Relaxed structures from a DFT study of these cases:
- the reaction GaCl3* + THF(g) → GaCl3(THF)* at a top Ga atom (originally bonded to 3 O) on bare β-Ga2O3(010)
- the reaction GaCl3(THF)* + 3 H* (on O) → Ga vacancy holding 3 H + GaCl3(THF)(g) at a top Ga atom (originally bonded to 3 O) on bare β-Ga2O3(010)
- the reaction Ga* + 3 HCl(g) + THF(g) → Ga vacancy holding 3 H + GaCl3(THF)(g) at a top Ga atom (originally bonded to 3 O) on bare β-Ga2O3(010)
- the etch reaction 1/2 Ga2O3(s) + 3 HCl(g) + THF(g) → GaCl3(THF)(g) + 1.5 H2O(g) of bulk Ga2O3 (C2/m)
- a top Ga atom (originally bonded to 3 O) carrying 3 Cl (the surface has 3 H on its O atoms) on bare β-Ga2O3(010)
- a top Ga atom (originally bonded to 3 O) carrying 3 Cl and 1 THF (the surface has 3 H on its O atoms) on bare β-Ga2O3(010)

They can include metastable forms and reference structures, such as a clean host or a free molecule. Learned potentials proposed many of the starting structures, and made any amorphous part.

A slab (C4Cl3Ga48H11O73), relaxed in r2SCAN+rVV10 with the first 40 atoms held:
139
Lattice="11.595 0 0 -2.9132 11.8541 0 0 0 27.5" pbc="T T F"
O 1.456 0.069 6.014
O 7.253 0.069 6.014
O 1.499 3.641 6.036
O 7.296 3.641 6.036
O 4.134 3.983 6
O 9.931 3.983 6
O -1.263 7.878 6
O 4.535 7.878 6
O 1.372 8.219 6.035
O 7.17 8.219 6.035
O 1.416 11.791 6.014
O 7.213 11.791 6.014
Ga 1.415 1.8 6.404
Ga 7.213 1.8 6.404
Ga -0.049 4.481 6.366
Ga 5.748 4.481 6.366
Ga 2.92 7.38 6.366
Ga 8.718 7.38 6.366
Ga 1.456 10.06 6.404
Ga 7.253 10.06 6.404
Ga 4.34 0.983 7.488
Ga 10.137 0.983 7.488
Ga 3.006 4.064 7.471
Ga 8.803 4.064 7.471
Ga -0.135 7.796 7.471
Ga 5.663 7.796 7.471
Ga -1.469 10.877 7.488
Ga 4.329 10.877 7.488
O 0.099 5.854 7.574
O 5.896 5.854 7.574
O 2.772 6.006 7.574
O 8.57 6.006 7.574
O 0.068 2.008 7.723
O 5.866 2.008 7.723
O 2.818 2.07 7.684
O 8.616 2.07 7.684
O 0.053 9.79 7.684
O 5.85 9.79 7.684
O 2.803 9.852 7.722
O 8.6 9.852 7.722
O 4.198 4.074 9.027
O 9.987 4.064 9.038
O -1.345 7.797 9.024
O 4.307 0.023 9.124
O 10.086 0.019 9.123
O 1.566 3.87 9.094
O 7.358 3.866 9.123
O 4.479 7.823 9.066
O 1.294 7.992 9.108
O 7.107 8.011 9.138
O -1.422 11.824 9.116
O 4.362 11.814 9.135
Ga 7.124 1.875 9.241
Ga 0.017 4.897 9.179
Ga 5.809 4.918 9.184
Ga 8.635 6.945 9.186
Ga 2.863 6.964 9.176
Ga 1.538 9.976 9.196
Ga 1.336 1.88 9.25
Ga 7.351 9.976 9.26
Ga 2.999 4.012 10.502
Ga 8.806 4.018 10.514
Ga -0.172 7.797 10.486
O 2.78 2.06 10.616
Ga 5.668 7.869 10.566
O 0.071 9.793 10.63
Ga 4.313 1.031 10.677
Ga 10.116 0.989 10.688
O 0.136 1.844 10.732
O 5.922 1.902 10.732
O 8.557 2.037 10.677
O 0.05 5.924 10.674
O 2.864 5.938 10.664
O 8.606 5.927 10.686
O 5.858 5.976 10.663
O 5.912 9.805 10.706
O 2.724 9.947 10.729
Ga 4.346 10.795 10.671
Ga -1.466 10.901 10.699
O 8.541 10.004 10.777
O 1.496 3.906 12.028
O 4.273 3.974 11.974
O 10.025 3.984 12.016
O -1.357 7.865 12.024
O 7.272 3.871 12.094
O 4.476 7.941 12.147
O 1.462 7.978 12.08
Ga 1.368 9.945 12.082
O 7.302 0.021 12.21
Ga 5.777 4.978 12.231
O 7.233 8.033 12.175
O 1.586 0.004 12.275
O 10.023 -0.001 12.299
Ga 7.077 1.941 12.261
Ga -0.022 4.948 12.291
Ga 2.959 6.881 12.261
Ga 8.702 6.868 12.299
O 1.414 11.845 12.254
Ga 1.211 1.937 12.372
Ga 7.461 9.972 12.371
H 4.059 11.435 13.015
Ga 2.94 4.122 13.288
Ga -0.002 7.71 13.31
Ga 8.72 4.109 13.351
Ga 5.779 7.702 13.481
O 2.76 2.351 13.612
O 0.24 9.521 13.611
Ga 10.028 1.241 13.703
O -0.04 2.117 13.699
O 8.474 2.284 13.699
O 2.95 5.842 13.742
O 5.904 5.94 13.729
Ga 3.985 1.006 13.831
O 5.698 1.86 13.786
O 8.722 5.836 13.791
O 0.064 5.999 13.767
O 8.91 10.061 13.822
Ga -0.991 10.915 13.867
O 6.284 9.4 14.067
H 6.232 1.768 14.585
H 8.44 9.909 14.65
Cl 3.407 10.7 14.916
O 2.997 0.001 14.956
H 2.765 7.667 15.157
Ga 5.416 10.017 15.548
H 4.689 5.126 15.645
O 4.772 7.826 15.636
Cl 9.74 0.15 15.658
H 6.492 6.687 15.9
C 3.361 7.656 16.064
H 2.482 5.712 16.406
C 5.57 6.882 16.446
C 4.664 5.684 16.579
H 3.117 8.507 16.698
C 3.29 6.325 16.803
H 4.966 5.041 17.405
H 5.772 7.364 17.402
Cl 5.571 9.92 17.702
H 3.115 6.495 17.866

A slab (C4Cl3Ga48H11O73), relaxed in r2SCAN+rVV10 with the first 40 atoms held:
139
Lattice="11.595 0 0 -2.9132 11.8541 0 0 0 27.5" pbc="T T F"
O 1.456 0.069 6.014
O 7.253 0.069 6.014
O 1.499 3.641 6.036
O 7.296 3.641 6.036
O 4.134 3.983 6
O 9.931 3.983 6
O -1.263 7.878 6
O 4.535 7.878 6
O 1.372 8.219 6.035
O 7.17 8.219 6.035
O 1.416 11.791 6.014
O 7.213 11.791 6.014
Ga 1.415 1.8 6.404
Ga 7.213 1.8 6.404
Ga -0.049 4.481 6.366
Ga 5.748 4.481 6.366
Ga 2.92 7.38 6.366
Ga 8.718 7.38 6.366
Ga 1.456 10.06 6.404
Ga 7.253 10.06 6.404
Ga 4.34 0.983 7.488
Ga 10.137 0.983 7.488
Ga 3.006 4.064 7.471
Ga 8.803 4.064 7.471
Ga -0.135 7.796 7.471
Ga 5.663 7.796 7.471
Ga -1.469 10.877 7.488
Ga 4.329 10.877 7.488
O 0.099 5.854 7.574
O 5.896 5.854 7.574
O 2.772 6.006 7.574
O 8.57 6.006 7.574
O 0.068 2.008 7.723
O 5.866 2.008 7.723
O 2.818 2.07 7.684
O 8.616 2.07 7.684
O 0.053 9.79 7.684
O 5.85 9.79 7.684
O 2.803 9.852 7.722
O 8.6 9.852 7.722
O 4.186 4.071 9.045
O 9.994 4.094 9.022
O -1.349 7.784 9.03
O 4.288 0.013 9.12
O 10.104 0.012 9.114
O 1.577 3.884 9.092
O 7.34 3.867 9.12
O 4.498 7.815 9.089
O 1.293 7.988 9.126
O -1.41 11.827 9.114
O 4.353 11.805 9.129
Ga 1.351 1.887 9.221
Ga 0.022 4.911 9.185
Ga 5.801 4.915 9.167
Ga 8.626 6.934 9.187
Ga 2.875 6.972 9.185
O 7.107 8.004 9.151
Ga 1.54 9.966 9.196
Ga 7.138 1.864 9.284
Ga 7.328 9.973 9.258
Ga 8.806 3.994 10.491
Ga 2.981 4.05 10.519
Ga -0.193 7.779 10.493
Ga 10.132 1.042 10.642
O 8.612 2.075 10.571
Ga 5.689 7.862 10.613
O 0.054 9.766 10.645
Ga 4.312 1.015 10.667
O 0.157 1.887 10.683
O 2.77 2.048 10.653
O 0.072 5.919 10.698
O 8.594 5.909 10.684
O 2.896 5.981 10.698
O 5.856 5.953 10.661
O 5.903 9.802 10.693
O 2.711 9.953 10.734
Ga 4.336 10.804 10.678
Ga -1.473 10.898 10.686
O 5.943 1.813 10.789
O 8.536 10 10.768
O 4.252 3.944 11.989
O 1.573 3.959 12.004
O 10.003 4.033 11.998
O 7.25 3.761 12.123
Ga 5.786 4.875 12.148
O -1.348 7.846 12.06
Ga 1.352 9.932 12.085
O 4.538 7.902 12.239
O 1.497 7.999 12.188
O 7.246 7.992 12.204
O 1.342 11.812 12.248
O 10.031 0.105 12.282
Ga 1.291 1.966 12.27
Ga -0.001 4.903 12.316
Ga 8.714 6.842 12.294
Ga 2.994 6.885 12.325
O 4.438 11.813 12.259
O -1.378 11.851 12.279
Ga 7.505 10.015 12.373
Ga 6.893 1.845 12.509
H 5.342 11.653 12.595
Ga 8.719 4.018 13.332
Ga 2.959 4.123 13.345
Ga 0.006 7.706 13.36
O 0.022 2.389 13.519
O 5.95 5.911 13.649
Ga 5.863 7.878 13.571
Ga 4.085 1.092 13.739
Ga 10.183 1.371 13.668
O 8.544 2.232 13.734
O 2.742 2.345 13.68
O 0.197 9.551 13.652
O 3.004 5.839 13.8
O 8.513 5.756 13.768
O -0.004 5.981 13.778
O 6.219 9.764 13.797
Ga -1.193 10.777 13.81
O 5.7 1.803 13.905
O 8.742 10.041 13.897
H 6.904 5.8 13.952
O 2.834 0.05 14.887
H 4.016 10.404 15.04
H 7.773 0.112 15.168
H 2.314 0.765 15.285
Ga 7.336 9.932 15.332
Cl 10.527 0.523 15.7
C 4.469 11.114 15.73
Cl 6.387 7.663 15.785
O 5.579 10.432 16.392
H 5.899 0.586 16.566
Cl 8.803 9.608 16.945
C 3.574 11.571 16.863
H 2.898 10.771 17.172
H 7.985 0.988 17.769
C 5.589 10.753 17.815
C 7.501 0.029 17.964
H 6.609 11.013 18.092
H 5.288 9.848 18.348
H 7.061 0.056 18.96

A slab (C4Cl3Ga48H11O73), relaxed in r2SCAN+rVV10 with the first 40 atoms held:
139
Lattice="11.595 0 0 -2.9132 11.8541 0 0 0 27.5" pbc="T T F"
O 1.456 0.069 6.014
O 7.253 0.069 6.014
O 1.499 3.641 6.036
O 7.296 3.641 6.036
O 4.134 3.983 6
O 9.931 3.983 6
O -1.263 7.878 6
O 4.535 7.878 6
O 1.372 8.219 6.035
O 7.17 8.219 6.035
O 1.416 11.791 6.014
O 7.213 11.791 6.014
Ga 1.415 1.8 6.404
Ga 7.213 1.8 6.404
Ga -0.049 4.481 6.366
Ga 5.748 4.481 6.366
Ga 2.92 7.38 6.366
Ga 8.718 7.38 6.366
Ga 1.456 10.06 6.404
Ga 7.253 10.06 6.404
Ga 4.34 0.983 7.488
Ga 10.137 0.983 7.488
Ga 3.006 4.064 7.471
Ga 8.803 4.064 7.471
Ga -0.135 7.796 7.471
Ga 5.663 7.796 7.471
Ga -1.469 10.877 7.488
Ga 4.329 10.877 7.488
O 0.099 5.854 7.574
O 5.896 5.854 7.574
O 2.772 6.006 7.574
O 8.57 6.006 7.574
O 0.068 2.008 7.723
O 5.866 2.008 7.723
O 2.818 2.07 7.684
O 8.616 2.07 7.684
O 0.053 9.79 7.684
O 5.85 9.79 7.684
O 2.803 9.852 7.722
O 8.6 9.852 7.722
O 9.982 4.088 9.03
O -1.333 7.785 9.04
O 4.304 0.003 9.107
O 10.095 0.009 9.112
O 1.55 3.878 9.114
O 7.343 3.877 9.106
O 4.173 4.108 9.05
O 4.48 7.798 9.093
O 1.293 7.99 9.127
O 7.096 7.993 9.149
O -1.406 11.84 9.115
O 4.362 11.795 9.13
Ga 0.005 4.914 9.176
Ga 5.801 4.926 9.183
Ga 2.851 6.948 9.199
Ga 8.643 6.946 9.182
Ga 1.545 9.958 9.206
Ga 7.325 9.968 9.208
Ga 1.339 1.888 9.26
Ga 7.143 1.865 9.262
Ga 2.961 4.027 10.525
Ga 8.787 3.997 10.497
Ga -0.181 7.811 10.534
Ga 4.317 1.038 10.632
O 2.783 2.064 10.609
O 8.606 2.063 10.577
Ga 5.653 7.845 10.599
O 0.059 9.787 10.638
O 8.614 9.97 10.641
Ga 10.11 1.019 10.656
O 5.943 1.856 10.738
O 0.067 5.947 10.662
O 5.843 5.943 10.711
O 8.582 5.921 10.681
O 2.849 5.972 10.73
O 5.909 9.782 10.707
Ga 4.308 10.785 10.67
Ga -1.426 10.948 10.712
O 0.151 1.816 10.763
O 2.704 9.914 10.751
O 4.207 3.945 11.996
O 10.059 4.013 11.986
O 7.288 3.792 12.051
O 1.474 3.894 12.07
O -1.392 7.838 12.058
Ga 1.307 9.955 12.119
Ga 5.764 4.816 12.186
O 1.402 8.014 12.223
O 7.204 8.043 12.217
Ga 7.598 9.97 12.168
O 1.38 11.849 12.202
O 4.418 11.803 12.237
O 7.015 11.807 12.235
Ga -0.004 5.005 12.272
Ga 8.692 6.839 12.287
Ga 2.898 6.918 12.348
O 4.516 7.886 12.264
O -1.37 11.847 12.341
Ga 1.169 1.924 12.433
Ga 6.922 1.856 12.436
H 5.378 11.716 12.449
Ga 8.765 3.958 13.291
Ga 2.904 4.126 13.349
Ga 5.832 7.674 13.548
Ga -0.184 7.774 13.516
O 8.537 2.189 13.641
O 0.121 9.622 13.621
Ga 4.139 1.18 13.665
O 2.695 2.352 13.692
O 8.473 5.697 13.724
O 5.998 5.815 13.747
O 8.666 10.018 13.693
Ga 10.015 1.067 13.815
O -0.051 1.935 13.8
O 5.688 2.026 13.763
O 3.047 5.842 13.799
O 0.049 6.004 13.752
H 7.019 5.723 13.929
Ga -1.202 10.889 13.976
O 3.196 0.058 14.848
O 6.411 8.569 14.948
Ga 8.032 9.315 15.325
Cl 6.315 11.606 15.39
H 2.8 0.629 15.518
Cl -1.774 7.793 15.453
Cl -2.093 11.028 16.2
H 7.358 6.957 16.705
H 5.051 7.339 17.126
H 5.051 9.672 17.122
O 7.695 8.898 17.322
C 7.165 7.561 17.587
H 7.082 10.804 17.816
C 5.68 7.747 17.915
C 5.497 9.274 18.033
C 6.916 9.789 18.168
H 7.737 7.171 18.432
H 5.433 7.239 18.848
H 4.879 9.562 18.882
H 7.306 9.68 19.185

A slab (C4Cl3Ga48H11O73), relaxed in r2SCAN+rVV10 with the first 40 atoms held:
139
Lattice="11.595 0 0 -2.9132 11.8541 0 0 0 27.5" pbc="T T F"
O 1.456 0.069 6.014
O 7.253 0.069 6.014
O 1.499 3.641 6.036
O 7.296 3.641 6.036
O 4.134 3.983 6
O 9.931 3.983 6
O -1.263 7.878 6
O 4.535 7.878 6
O 1.372 8.219 6.035
O 7.17 8.219 6.035
O 1.416 11.791 6.014
O 7.213 11.791 6.014
Ga 1.415 1.8 6.404
Ga 7.213 1.8 6.404
Ga -0.049 4.481 6.366
Ga 5.748 4.481 6.366
Ga 2.92 7.38 6.366
Ga 8.718 7.38 6.366
Ga 1.456 10.06 6.404
Ga 7.253 10.06 6.404
Ga 4.34 0.983 7.488
Ga 10.137 0.983 7.488
Ga 3.006 4.064 7.471
Ga 8.803 4.064 7.471
Ga -0.135 7.796 7.471
Ga 5.663 7.796 7.471
Ga -1.469 10.877 7.488
Ga 4.329 10.877 7.488
O 0.099 5.854 7.574
O 5.896 5.854 7.574
O 2.772 6.006 7.574
O 8.57 6.006 7.574
O 0.068 2.008 7.723
O 5.866 2.008 7.723
O 2.818 2.07 7.684
O 8.616 2.07 7.684
O 0.053 9.79 7.684
O 5.85 9.79 7.684
O 2.803 9.852 7.722
O 8.6 9.852 7.722
O 4.172 4.108 9.049
O 9.983 4.088 9.031
O -1.336 7.785 9.038
O 4.304 0.003 9.106
O 10.095 0.01 9.113
O 1.549 3.878 9.116
O 7.345 3.877 9.103
O 4.48 7.797 9.09
O 1.291 7.99 9.127
O 7.097 7.994 9.15
O -1.405 11.84 9.116
O 4.362 11.794 9.13
Ga 0.004 4.917 9.179
Ga 5.802 4.924 9.183
Ga 2.851 6.95 9.198
Ga 8.641 6.945 9.183
Ga 1.544 9.958 9.205
Ga 7.326 9.97 9.209
Ga 1.339 1.888 9.26
Ga 7.145 1.864 9.258
Ga 2.961 4.03 10.525
Ga 8.787 3.998 10.497
Ga -0.186 7.813 10.531
Ga 4.319 1.04 10.629
O 2.783 2.067 10.611
O 8.606 2.062 10.578
Ga 5.654 7.842 10.595
O 0.058 9.788 10.64
O 8.613 9.978 10.645
Ga 10.111 1.02 10.658
O 5.943 1.86 10.731
O 0.065 5.95 10.667
O 5.847 5.94 10.71
O 8.586 5.921 10.683
O 2.845 5.972 10.726
O 5.91 9.781 10.708
Ga 4.307 10.781 10.669
Ga -1.425 10.953 10.718
O 0.155 1.811 10.764
O 2.704 9.909 10.75
O 7.297 3.79 12.045
O 4.208 3.953 11.995
O 10.063 4.009 11.985
O 1.473 3.9 12.075
O -1.398 7.845 12.053
Ga 1.307 9.957 12.119
Ga 5.771 4.811 12.186
O 1.401 8.014 12.228
O 7.209 8.042 12.219
Ga 7.595 9.971 12.17
O 4.419 11.801 12.235
O 7.007 11.81 12.238
O 1.391 11.851 12.197
Ga -0.007 5.007 12.279
Ga 8.693 6.836 12.292
Ga 2.898 6.917 12.345
O 4.514 7.88 12.252
O -1.357 11.851 12.348
Ga 1.176 1.926 12.433
Ga 6.933 1.855 12.423
H 5.382 11.72 12.439
Ga 8.771 3.947 13.291
Ga 2.907 4.127 13.351
Ga 5.828 7.67 13.537
Ga -0.186 7.779 13.503
O 8.542 2.178 13.643
O 0.112 9.618 13.624
Ga 4.158 1.191 13.658
O 5.7 2.049 13.747
O 2.703 2.351 13.69
O 8.472 5.683 13.72
O 6.002 5.815 13.745
O 8.645 10.071 13.704
Ga 10.026 1.064 13.818
O -0.048 1.948 13.793
O 3.035 5.845 13.8
O 0.016 6.013 13.762
H 7.026 5.721 13.929
Ga -1.192 10.901 13.989
O 3.264 0.045 14.836
O 6.361 8.623 14.911
Ga 7.946 9.418 15.327
Cl -1.909 7.816 15.436
Cl 6.394 11.633 15.459
H 2.897 0.578 15.552
Cl -2.007 11.065 16.19
H 5.478 9.036 16.923
H 6.247 6.776 17.108
O 7.48 9.3 17.33
C 6.162 8.824 17.736
H 8.422 6.569 17.903
H 9.391 8.757 17.889
C 6.382 7.349 18.026
C 8.386 8.697 18.297
C 7.854 7.279 18.502
H 5.896 9.392 18.632
H 5.68 6.976 18.77
H 8.317 9.304 19.204
H 7.937 6.985 19.548

A molecule (C4Cl3GaH8O), relaxed in r2SCAN+rVV10:
17
C4Cl3GaH8O
Ga 1.902 -1.433 -0.639
Cl 3.088 -0.432 -2.107
Cl 0.356 -2.717 -1.409
Cl 2.851 -2.09 1.158
O 0.772 0.063 0.04
C -0.047 -0.2 1.235
C -1.215 0.75 1.094
C -1.437 0.768 -0.418
C -0.022 0.809 -0.954
H -0.359 -1.246 1.201
H 0.595 -0.03 2.095
H -0.947 1.745 1.457
H -2.085 0.402 1.65
H -2.023 1.622 -0.756
H -1.934 -0.149 -0.741
H 0.111 0.322 -1.918
H 0.395 1.816 -0.986

A molecule (C4Cl3GaH8O), relaxed in r2SCAN+rVV10:
17
C4Cl3GaH8O
Ga -1.949 -0.169 -1.284
Cl -2.286 1.694 -0.261
Cl -1.416 -0.02 -3.348
Cl -3.226 -1.772 -0.684
O -0.219 -0.759 -0.46
C -0.184 -0.846 1.001
C 0.649 0.349 1.473
C 1.275 0.933 0.187
C 1.045 -0.145 -0.855
H 0.279 -1.804 1.241
H -1.216 -0.847 1.344
H 0.024 1.09 1.966
H 1.411 0.021 2.179
H 0.756 1.845 -0.104
H 2.334 1.158 0.301
H 1.799 -0.934 -0.819
H 0.923 0.206 -1.876
